First-principles data

An In atom (neighbours O at 2.06, 2.08, 2.10, 2.16 and 2.32 Å; nearest metal In at 3.22 Å) in amorphous In-Ga oxide (In:Ga = 3:1) (defect-free, quenched sample 6) was studied in r2SCAN ΔSCF (remark: not checked against measurements; a learned potential made the glass), where its core-level In 3d binding-energy shift (relative to its element's mean in the defect-free film) equals -0.21 eV.
The removal of one surface atom as ZrBr(g) on initially bare ZrN(100), after adsorbing 4.8 Br per nm² (0.84 nm² cell) was studied in RPBE//r2SCAN+rVV10 (remark: not checked against measurements; an upper bound), where its removal energy (at the easiest site found, with any ligands taken from the surface) equals 7.02 eV.
A Ga atom (bonded to 4 O; 3.93 Å from the defect) at interstitial H (charge -1; as H on metal; nearest metals Ga at 1.5 Å, In at 2.3 Å, Ga at 3.4 Å, Ga at 3.7 Å and Zn at 3.8 Å) in amorphous indium gallium zinc oxide with an atomic ratio of In:Ga:Zn = 3:2:1 was studied in LAK on r2SCAN geometries (remark: such values missed their lab check; a learned potential made the glass; usually not the lowest form at this charge; includes a lasting rearrangement of the glass), where its quadrupole coupling C_Q of ⁷¹Ga equals 13.7 MHz.
Within rev-vdW-DF2, gaseous CB4F6O (SMILES [O+]#C[B-](B(F)F)(B(F)F)B(F)F) (from the crystal with space group P21/c, 8 formula units per primitive cell) is found to have a dipole moment of 1.98 D, a lowest harmonic wavenumber of 32 cm-1, a mean B-F bond length of 1.336 Å, a mean B-C bond length of 1.488 Å and a mean B-B bond length of 1.706 Å.
Within r2SCAN+rVV10, the band of the rock of CH3 bonded to Al (mixed with the rock of CH3 bonded to Al and Ru; Al-C stretch of CH3 bonded to Al; the higher in wavenumber of 2 such; one mode per cell) at the reacting site after the step AlMe3 → AlMe2* + Me* on ruthenium(0001) carrying a quarter monolayer of oxygen in hcp hollows, (2×2) (A_cell = 1.0 nm²) (remark: the product may have lower forms) is found to have a share of the named motion in the band of 36 %.
A vacancy–N defect pair (VAs–NAs) in ZB gallium arsenide (net magnetization 0 μB (q = +3), 1 μB (q = +2)) was studied in HISS (remark: one charge is never the lowest (negative U); such values missed their lab check), where its vertical emission energy if radiative (electron capture at charge +3) equals 0.93 eV, its vertical photoionization energy (electron release from charge +2) equals 1.70 eV and its vertical photoionization energy (hole release from charge +3) equals 0.79 eV.
Within RPBE, Ga at the Σ5 symmetric tilt grain boundary on the (310) plane with [001] tilt axis in fcc Al (one impurity atom per 1.01 nm²) (remark: only its sign in r2SCAN was checked against measurements) is found to have a Rice-Wang change in the work of separation per solute atom (negative if embrittling) (solute left where the cleavage finds it) of -0.36 eV.
Within DFT (r2SCAN), a Zn atom (bonded to 5 O; to 4 O without the defect; 3.80 Å from the defect) at an O vacancy with one H 2.5 Å away (charge -1; as H on metal; the missing O was bonded to 2 In and 2 Zn; the metals nearest to the vacant site are In at 1.6 Å, In at 1.9 Å, In at 2.5 Å, Zn at 2.5 Å and Zn at 2.8 Å) in amorphous indium gallium zinc oxide with an atomic ratio of In:Ga:Zn = 5:1:6 (remark: not checked against measurements; a learned potential made the glass; it may ionize in a larger cell; metals trap two of the electrons, and in HSE06 such forms are almost never as stable as charge +1; includes a lasting rearrangement of the glass; without the cell's charged background, about 0.2 eV higher per unit of positive charge; with the core hole its sign may differ) is found to have an initial-state Zn 1s binding-energy shift (relative to its element's mean in the defect-free film) of -0.21 eV and an initial-state Zn 1s binding-energy shift (relative to the same atom without the defect) of -0.13 eV.
Within DFT (r2SCAN), O on F's site next to Y on Ca's site in CaF2 in Fm-3m (in its lowest form at each charge) (remark: not checked against measurements) is found to have a relaxation volume (charge +1, Fermi level at the valence band top) of 2.4 Å³ and a relaxation volume (charge +1, Fermi level at the conduction band bottom) of 13.2 Å³.
Within r2SCAN on r2SCAN+rVV10 geometries, a C atom (in C8H25HfN4; bonded to 3 H and N; C-N 1.48 Å; one of 4 alike) of reacted Hf(NMe2)4 (turned into C8H26HfN4O (with H2O from the slab, on Ge and O)) on Ge(100)-(2×1), with one OH and one H on each dimer, and every OH on the same side of the row (coverage 0.78 per nm²) (remark: other products may be lower) is found to have a Bader charge of C (ground state) of 0.29 e, a Bader charge of C (with the core hole, counting its charge) of -0.81 e, an adsorbate's gain of Bader electrons with the core hole (which overstates the charge transfer) of 0.20 and a range of the initial-state C 1s shifts over the like atoms (highest less lowest) of 0.29 eV.
a single P atom interacting with a perfect free-standing monolayer of 1H-MoS₂ was studied in r2SCAN+rVV10 (remark: barely checked against measurements; a lower state that displaces an atom of the sheet isn't counted), where its binding energy (at its deepest site, against the free atom, positive if bound) equals 0.79 eV.
tetragonal (P4mm) PbZr₀.₅Ti₀.₅O₃(001) sandwiched between short-circuited Ag(001) electrodes (16 cation planes thick, ending in (Zr,Ti)O2 below and PbO above, ordered alloy, fcc Ag strained to fit the film, single domain, polarized toward the top interface) was studied in r2SCAN+rVV10 (remark: not checked against measurements; sensitive to the k-mesh), where its electric displacement field in the film's middle equals 78.4 μC/cm².
Within RPBE//rev-vdW-DF2, the reaction NiCp(NO)(g) + 1/3 Si3H8(g) → NiSi(s) + 2/3 CpH(g) + 1/6 CH2CHCCH(g) + CO(g) + NH3(g) (remark: this method missed its lab check, putting depositions too far uphill) is found to have an electronic reaction energy of -2.36 eV, a reaction free energy with each gas at 1 bar (200 °C) of -3.27 eV, a reaction free energy with each gas at 1 bar (300 °C) of -3.49 eV and a reaction free energy with each gas at 1 bar (400 °C) of -3.70 eV.
Within r2SCAN on r2SCAN+rVV10 geometries, the reaction Ge-Se + HCl → Ge-Cl + H-Se of one molecule with one Ge-Se bond in non-crystalline GeSe₂ (lowest-lying among such bonds considered) (remark: the same calculation in r2SCAN+rVV10 missed its lab check on reaction energies; a learned potential made the glass) is found to have a reaction energy (from the free gas and the empty glass, negative if favourable) of -0.09 eV.
Within RPBE on rescaled r2SCAN geometries, a free-standing 2.25 nm thick (010) film of TiSi2 in Cmcm (16 atomic layers, both faces Si-terminated and cut 1.99 Å above the next Ti layer, 300 K, current along [100]) (remark: not checked against measurements) is found to have a ballistic conductance per width of 12.8 G₀/nm, a ballistic conductance per cross-sectional area of 0.437 ×10¹⁵ S/m², a ratio to the bulk's ballistic conductance per area of 1.23 and a ratio to the bulk's conductivity (at the same constant relaxation time) of 1.18.
Within HSE06 on r2SCAN geometries, Mg_Zn at the perfect screw dislocation in zinc sulfide (ZnS) in F4̄3m, No. 216 (Burgers vector 1/2⟨110⟩, line along ⟨110⟩, core structure: shuffle set, in the middle of a six-membered ring, one defect per 15.2 Å of line) (remark: the same calculation in r2SCAN missed its lab check in Si) is found to have a binding energy to the dislocation (positive if they attract, charge 0) of 0.31 eV.
Vanadium at an interstitial site paired with Au at a substitutional site in c-silicon (net magnetization 1 μB (q = +1), 2 μB (q = 0)) was studied in HISS (remark: may be a broken-symmetry spin state; such values missed their lab check), where its relaxation energy (charge +1, from the geometry of charge 0) equals 0.13 eV, its Huang Rhys factor (charge +1, from the geometry of charge 0) equals 7.4, its effective phonon energy (charge +1, along the +1/0 configuration coordinate) equals 18 meV, its relaxation energy (charge 0, from the geometry of charge +1) equals 0.11 eV, its Huang Rhys factor (charge 0, from the geometry of charge +1) equals 6.3 and its effective phonon energy (charge 0, along the +1/0 configuration coordinate) equals 18 meV.
Within r2SCAN with a full core hole, an O atom (neighbours Ga at 1.84 Å (which has 4 O), Ga at 1.88 Å (5 O), Ga at 1.95 Å (6 O)) in amorphous Ga₂O₃ (a-Ga₂O₃) (defect-free, melt-quenched sample 6, broadened by 1 eV, energy scale aligned to the experimental peak of ZnO) (remark: such values missed their lab check; a learned potential made the glass) is found to have an onset of the O K-edge absorption (where the cross-section reaches 0.25 Mb) of 533.03 eV, a centroid of the O K-edge absorption (over 528 to 548 eV) of 538.93 eV, a peak energy of the O K-edge absorption (1st of 2 peaks) of 535.0 eV and a peak energy of the O K-edge absorption (2nd of 2 peaks) of 538.2 eV.
Within r2SCAN ΔSCF on r2SCAN+rVV10 geometries, a C atom (bonded to 3 H and C) of intact adsorbed EtOH on bare 4H-SiC(11-20) (coverage 0.93 per nm²) (remark: at best metastable, as a reacted form is lower) is found to have a core-level C 1s binding energy (from the vacuum level of the adsorbate-free surface, calibrated to one measured line) of 290.94 eV, a core-level C 1s binding-energy shift (relative to the substrate's own line) of 3.13 eV, an initial-state part of the C 1s shift (relative to the substrate's own line) of 0.93 eV and a final-state (screening) part of the C 1s shift (relative to the substrate's own line) of 2.20 eV.
Within PBE0-D3(BJ) on r2SCAN+rVV10 geometries, the reaction Ge-Se + NH3 → Ge-NH2 + H-Se of one molecule with one Ge-Se bond in non-crystalline GeSe (for a single 2.43 Å bond selected for its low transition-state energy, attacked Ge coordinated by 2 Se and 2 Ge, leaving Se by 2 Ge, Ge–Se–Ge angle 94°) (remark: barely checked against measurements; a learned potential made the glass; probably about 0.2 eV too low, to judge by coupled cluster on molecules; the highest of 2 saddles) is found to have a transition-state energy (relative to the free gas and the empty glass) of 1.14 eV and an activation barrier (from the molecule's lowest state beside the bond) of 1.56 eV.
Within HSE06 on r2SCAN geometries, an O atom (bonded to 4 In; 3.28 Å from the defect) at an O vacancy (charge 0; the missing O was bonded to 3 In; nearest metals In at 1.8 Å, In at 2.0 Å, In at 2.6 Å, In at 3.5 Å and In at 3.8 Å) in amorphous In₂O₃ (a-In₂O₃) (remark: such values missed their lab check; a learned potential made the glass; the structure isn't a minimum in HSE06) is found to have a quadrupole coupling C_Q of ¹⁷O of -2.65 MHz.
Within harmonic transition-state theory on RPBE//rev-vdW-DF2, SiH₃N(CH₃)₂* → N(CH₃)₂* + SiH₃* on Si-terminated Mo₃Si(110) with 3.0 CO nm⁻² preadsorbed (lateral cell area: 1.35 nm²) (remark: may be too fast, as any rise to the separated fragments isn't counted) is found to have a log10 of the forward rate constant in s⁻¹ (200 °C) of -3.5, a log10 of the forward rate constant in s⁻¹ (300 °C) of -0.5, a log10 of the forward rate constant in s⁻¹ (400 °C) of 1.6 and a log10 of the reaction probability per collision from the gas (300 °C, if the layer doesn't block it) of -11.2.
gaseous CuC5F6HN2, the monomer of Cu3(C5HF6N2)3 (C5HF6N2 has SMILES FC(F)(F)c1cc(C(F)(F)F)[n-]n1) (from the crystal with space group P1̄, 2 formula units per primitive cell) was studied in rev-vdW-DF2, where its lowest harmonic wavenumber equals 11 cm-1.
Within ωB97M-V/SMD//B3LYP-D4, the second transition state in the aqueous cleavage of the Si-N bond of SiF3-NHSiH3 (a cluster model of silicon nitride) by water (6 further explicit waters, in pure water, associative path; at this point: H transfer) is found to have a Si-N Wiberg bond order (bond to the leaving group) of 0.61, an intrinsic atomic orbital charge on the central Si of 1.98 e and an intrinsic atomic orbital charge on the leaving N of -1.08 e.
Hf(NEtMe)4 adsorbed on a free monolayer of WS2 (coverage 0.72 × 10¹⁴ cm⁻², molecular state) was studied in r2SCAN+rVV10 (remark: not checked against measurements), where its adsorption energy (negative if bound) equals -0.83 eV.
Within DFT (r2SCAN), an O atom (bonded to 2 In, 1 Ga and 1 Zn; 3.70 Å from the defect) at interstitial H (charge +1; as a hydroxyl; nearest metals Ga at 2.5 Å, In at 2.6 Å, In at 2.6 Å, In at 2.8 Å and Zn at 3.2 Å) in amorphous indium gallium zinc oxide with an atomic ratio of In:Ga:Zn = 2:3:1 (remark: such values missed their lab check; a learned potential made the glass; includes a lasting rearrangement of the glass) is found to have a quadrupole coupling C_Q of ¹⁷O of 2.06 MHz and a field-gradient asymmetry η of 0.45.
Within RPBE on rescaled rev-vdW-DF2 geometries, one Ir atom filling a single Ni vacancy 3.8 Å beneath the Si-terminated (111) facet of NiSi₂ (remark: the same calculation in rev-vdW-DF2 missed its lab check on pure metals) is found to have a substitution energy (Ir taken from solid Ir, Ni returned to ferromagnetic solid Ni) of -0.73 eV.
An H atom (of a hydroxyl; nearest O at 0.979 and 2.14 Å; its O has Ga at 1.90 Å (which has 4 O), Ga at 1.94 Å (4 O)) at interstitial H (charge +1; as a hydroxyl; nearest metals Ga at 2.4 Å, Ga at 2.4 Å, Ga at 3.0 Å, Ga at 3.1 Å and In at 3.4 Å) in amorphous In-Ga oxide (In:Ga = 1:2) was studied in HSE06 on r2SCAN geometries (remark: such values missed their lab check, which had only other elements; a learned potential made the glass), where its quadrupole coupling C_Q of ²H equals 0.255 MHz and its field-gradient asymmetry η equals 0.13.
Within DFT (r2SCAN), an O atom (bonded to 2 In and 2 Zn; 2.55 Å from the defect) (the higher in shift of 2 such) at an O vacancy with one H 3.0 Å away (charge -1; as H on metal; the missing O was bonded to 1 Ga and 2 Zn; the metals nearest to the vacant site are Ga at 1.6 Å, Zn at 1.7 Å, Zn at 2.0 Å, Zn at 3.0 Å and Zn at 3.2 Å) in amorphous indium gallium zinc oxide with an atomic ratio of In:Ga:Zn = 5:1:3 (remark: not checked against measurements; a learned potential made the glass; it may ionize in a larger cell; metals trap two of the electrons, and in HSE06 such forms are almost never as stable as charge +1; without the cell's charged background, about 0.2 eV higher per unit of positive charge; with the core hole its sign may differ) is found to have an initial-state O 1s binding-energy shift (relative to its element's mean in the defect-free film) of -0.27 eV and an initial-state O 1s binding-energy shift (relative to the same atom without the defect) of -0.61 eV.
Within DFT (r2SCAN), an O atom (of a hydroxyl; neighbours Zn at 1.94 Å (which has 4 O), Zn at 1.97 Å (4 O), Zn at 2.40 Å (4 O); H at 1.014 Å; 1.01 Å from the defect) at interstitial H (charge +1; as a hydroxyl; nearest metals Zn at 2.3 Å, Zn at 2.4 Å, Zn at 2.5 Å, Zn at 2.6 Å and Zn at 3.1 Å) in amorphous oxide of In and Zn in the atomic ratio 1:5 (remark: not checked against measurements; a learned potential made the glass; without the cell's charged background, about 0.2 eV higher per unit of positive charge; with the core hole its sign may differ) is found to have an initial-state O 1s binding-energy shift (relative to its element's mean in the defect-free film) of 0.60 eV and an initial-state O 1s binding-energy shift (relative to the same atom without the defect) of 0.60 eV.
A Si–N defect pair (SiAl–NO) in corundum (alumina) (charge +1, spin 1/2, about C1 symmetry, nucleus: N with 1 Si at 1.80 Å and 3 Al at 1.93 to 2.16 Å, part of the defect and with the most spin) was studied in hybrid DFT (HSE06), where its principal ¹⁴N hyperfine value (smallest in size) equals -16.1 MHz, its principal ¹⁴N hyperfine value (middle in size) equals -16.2 MHz, its principal ¹⁴N hyperfine value (largest in size) equals 100 MHz and its core-polarization part of the isotropic ¹⁴N hyperfine coupling equals -38.1 MHz.
the vapor-phase conversion of SiH(CH₃)₃ and SiH₄ into SiH₂(CH₃)₂ and SiH₃CH₃ by exchange of ligands was studied in ωB97X-D3(BJ), where its activation entropy at 298 K and 1 bar (from separated reactants, singlet path) equals -146.9 J/(mol K) and its zero-point contribution to the activation enthalpy (from separated reactants, singlet path) equals 11.1 kJ/mol.